First-principles data

Within DFT-HSE06, a near-interface oxygen vacancy in the Al₂O₃/As-terminated GaAs(001) stack (2.5 Å inside the amorphous Al₂O₃ layer from interface 1, the top As-terminated (001) GaAs face, 3 Al neighbours bonded) (remark: one site in one model; one charge is only metastable; a lower structure may be missing; this method missed its lab check) is found to have a Fermi level position above the GaAs VBM where the stable charge state changes between +2 and +1 of -0.31 eV, a (+2/+1) charge transition level below the CBM of GaAs of 1.56 eV, a (+2/+1) charge transition level above the a-Al₂O₃ VBM of 3.63 eV, an E_c − E(+2/+1), amorphous Al₂O₃ of 1.81 eV, a Fermi level position above the GaAs VBM where the stable charge state changes between +2 and 0 of -0.50 eV and a (+2/0) charge transition level below the CBM of GaAs of 1.75 eV.
an As vacancy near the interface of HfO2 on GaAs(110) (7.1 Å into the GaAs from interface 1, the upper (110) face of GaAs against HfO2, at a site bonded to 4 Ga) was studied in DFT-HSE06 (remark: one site in one model; one charge is only metastable; this method missed its lab check), where its Fermi level position above the GaAs VBM where the stable charge state changes between +3 and +1 equals -0.12 eV, its (+3/+1) charge transition level below the CBM of GaAs equals 1.37 eV, its (+3/+1) charge transition level above the a-HfO₂ VBM equals 3.28 eV, its E_c − E(+3/+1), amorphous HfO₂ equals 2.28 eV, its Fermi level position above the GaAs VBM where the stable charge state changes between +2 and +1 equals -0.32 eV and its (+2/+1) charge transition level below the CBM of GaAs equals 1.57 eV.
Within HISS, near-interface P vacancy in a pseudomorphic In₀.₅Ga₀.₅P/GaAs(001) heterostructure (z = 6.3 Å into In₀.₅Ga₀.₅P, with z = 0 at interface 1, site surrounded by 2 Ga and 2 In nearest neighbours) (remark: one site in one model; the same calculation in HSE06 missed its lab check) is found to have a Fermi level position above the GaAs VBM where the stable charge state changes between +1 and -1 of 1.12 eV.
an interstitial H atom near the interface of Al₀.₂₅Ga₀.₇₅As strained in-plane to GaAs(001) (distance from interface 1 5.7 Å into GaAs, charge +1 structure bonded to 1 As + 1 Ga, charge -1 structure bonded to 1 Ga) was studied in TASK (remark: one site in one model; its depth differs with its charge; the same calculation in HSE06 missed its lab check), where its Fermi level position above the GaAs VBM where the stable charge state changes between +1 and -1 equals 0.78 eV.